{"compound": "a layer of atomic N on the Rh(100) surface", "system": "5.2 N atoms/nm²", "method": "RPBE on rescaled rev-vdW-DF2 geometries", "remark": "the same calculation in rev-vdW-DF2 missed its lab check on pure metals", "layer adsorption energy per N atom, referenced to NH3(g) minus 3/2 H2(g), exothermic negative [eV]": 0.76}